rhombohedral HfTi<sub>2</sub>Al<sub>2</sub>N<sub>5</sub> (R-3m, #166) by PBEsol => cell volume per atom 9 Å³ per atom
orthorhombic NbCu<sub>2</sub>Al<sub>6</sub> (Fmmm, #69) by MACE-MPA-0 (machine-learned potential) => cell volume per atom 15 Å³ per atom
triclinic Au<sub>4</sub>AlGa<sub>3</sub>Te<sub>8</sub> (P1, #1) by M06-2X => calculated minimum vertical band gap 4.277 eV
monoclinic GaAlN<sub>2</sub> (Cm, #8), +0.75% biaxial strain parallel to (100) by HSE06@PBE => calculated minimum vertical band gap 4.129 eV
hexagonal TiNi<sub>3</sub>Ge<sub>2</sub> (P6<sub>3</sub>/mmc, #194) by LDA (remark: doubtful: it includes the strain energy of another functional's geometry) => ΔH<sub>f</sub> -0.5 eV atom⁻¹
monoclinic Cd<sub>6</sub>S<sub>2</sub>Se<sub>3</sub>Te (Pm, #6), uniaxially strained by -1.6% along [001] by PBEsol+D3 => conduction-band effective mass 0.07 m0
rhombohedral TiWCo<sub>9</sub>Cu (R3m, #160) by r²SCAN (remark: doubtful) => cell volume per atom 11 Å³ per atom
tetragonal Nb<sub>3</sub>Ru<sub>4</sub>Ti (I4/mmm, #139) by r2SCAN+rVV10+SOC => calculated band-gap energy 0.0 eV
orthorhombic VSnO<sub>4</sub> (Pmn2<sub>1</sub>, #31) by PBEsol => frequency of the lowest Γ-point optical mode (negative values denote imaginary frequencies) 47.27 1/cm
trigonal TiPtS<sub>4</sub> (P-3m1, #164), using the SnPtS<sub>4</sub> cell parameters by HSE06+D3 => mean nearest-neighbor separation 2.420 angstrom, average nearest-neighbor distance at the 6-coordinate Ti site 2.456 angstrom
orthorhombic LaPb<sub>2</sub> (Cmmm, #65) by SevenNet-l3i5 (machine-learned potential) (remark: doubtful: it relaxed to a cell whose proportions differ from the given one's by over 8%) => frequency of the lowest Γ-point optical mode (negative values denote imaginary frequencies) 26.21 1/cm
tetragonal Ca<sub>5</sub>Tl<sub>4</sub>Sn (P4/mmm, #123) by r2SCAN+SOC => calculated band-gap energy 0.0 eV